Calculated properties

SiH3Cl* → SiH3* + Cl* on Co/Si-terminated CoSi(100) with 8.5 Cl per nm² already adsorbed, slab cell with a surface area of 1.17 nm² / harmonic transition-state theory on RPBE//rev-vdW-DF2 (remark: the surface itself rearranges; an adsorbed state may be short-lived; the saddle has no imaginary mode on a rigid slab; the layer rearranges into a higher form than its reference, and a lower one may exist; the reactant is unbound in this method, so this means little) / log10 of the rate constant of the forward reaction in s⁻¹ at 200 °C -39.8 / log10 of the rate constant of the forward reaction in s⁻¹ at 300 °C -31.1 / log10 of the rate constant of the forward reaction in s⁻¹ at 400 °C -24.9
beta-Ga2O3 [C2/m], Br_O, charge +2, spin 1/2, on the O site with 3 Ga at a mean 1.91 Å, about C1 symmetry, nucleus: O with 3 Ga at 1.85 to 1.92 Å, 2.82 Å from the atom with the most spin / r2SCAN on HSE06 geometries (remark: this charge is never the stable one) / nuclear quadrupole coupling constant of ¹⁷O 6.59 MHz / spin density integrated over the atom's Voronoi cell 0.036 electrons
MgAl2O4 spinel [Fd-3m], Ti_Al, Δμi = 0 for all elements, relative to the elemental phases / r2SCAN with HSE06 band edges (remark: not checked against measurements) / defect formation energy E^f for a mid-gap Fermi level 0.29 eV / stable charge state q at midgap EF 1 e
CH3CH(CH3)NCHCH3(a) → CH3CH(CH3)NCCH3(a) + H(a) on CoSi2(110)-Co/Si / r2SCAN+rVV10//rev-vdW-DF2 (remark: not checked against measurements) / surface reaction energy ΔE, each adsorbate in its own cell -0.23 eV
gas-phase dissociative ionization e⁻ + YCp2(SiH3) → YCp2⁺ + SiH3 + 2 e⁻ / B2GP-PLYP-D3(BJ)//ωB97X-D3(BJ) (remark: not checked against measurements) / thermochemical onset at 0 K 7.58 eV
amorphous InGaZnO4 slab bearing 6.9 OH per square nanometer of surface, band of the C-C stretch of CH3 bonded to C (mixed with the rock of CH3 bonded to C; skeletal bend at C bonded to three C and N; the highest in wavenumber of 4 such; 2 modes per cell) at the reacting site before the step O-SiH2(NHtBu)* + H2O → O-SiH2(OH)* + tBuNH2 (earlier: SiH2(NHtBu)2 binds at O-H and loses NHtBu as tBuNH2), 1.2 nm² per periodic cell / rev-vdW-DF2 (remark: one small patch, and a learned potential made the glass) / average bond length for the stretching mode 1.535 Å
Ru(10-10) with 1.1×10¹⁴ cm⁻² Cl adsorbed on the terrace, etch step *RuCl2 + *Cl → RuCl3(g) (the Ru is an adatom, and takes Cl from the terrace), 0.92 nm² slab cell / r2SCAN+rVV10 (remark: not checked against measurements; r2SCAN+rVV10's magnetism here may be an artefact; the open-shell product is less sure) / desorption energy of the volatile product 6.95 eV
GaAs [F-43m], B on Ga's site at the Ga core of the Lomer edge dislocation, Burgers vector 1/2⟨110⟩, line along ⟨110⟩, glide plane (001), core structure: 5/7 ring, one defect per 16.0 Å of line / dielectric-dependent r2SCAN hybrid on r2SCAN geometries (remark: the same calculation in r2SCAN missed its lab check in Si; the crystal between the cell's cores is strongly sheared) / defect–dislocation binding energy for q = 0, positive for attraction 1.12 eV
an N dangling bond (backed by two Si and one Ga) with Se in place of the N near the interface of Si3N4 on the polar faces of Al0.25Ga0.75N, 1.3 Å into the amorphous Si3N4 from interface 1, the metal face, (0001), of Al0.25Ga0.75N against Si3N4 / HISS (remark: one site in one model; not checked against measurements) / passivation reaction energy (negative if exothermic) exchanging atoms with trigonal Se and N2 molecules (Fermi level at mid-gap of Al0.25Ga0.75N) 0.16 eV
zinc-blende Si0.5Ge0.5, Co_Si, an ordered alloy, charge -2, spin 3/2, about Td symmetry, nucleus: Ge with 1 Co at 2.36 Å and 3 Si at 2.39 Å, 2.36 Å from the atom with the most spin, mean of 4 alike / PBEsol on HSE06 geometries (remark: the isotropic part lacks core polarization) / ⁷³Ge Fermi contact hyperfine interaction -8.27 MHz / ⁷³Ge dipolar hyperfine constant T (A∥ = a_iso + 2T) -1.21 MHz
homogeneous gas reaction CoH(PF3)4 + Cl → Co(PF3)4 + HCl (abstraction by Cl) / r2SCAN-D4//ωB97X-D3(BJ) (ωB97X-V for some structures) (remark: the same calculation in ωB97M-V missed its lab check on activation energies) / activation enthalpy ΔH‡ at 298 K for the doublet pathway from isolated reactants -92.0 kJ/mol
SiC [P63mc], brittle cleavage parallel to the (10-14) crystallographic plane, Si/C-terminated surface pair of 4H, formed by parting adjacent atomic layers originally 0.16 Å apart / r2SCAN+rVV10 on r2SCAN geometries (remark: not checked against measurements; may depend on the slab's thickness) / relaxed cleavage energy (sum over both faces, 1×1 cell) 7.20 J m-2 / rigid decohesion energy (sum over both surfaces, no relaxation) 9.92 J m-2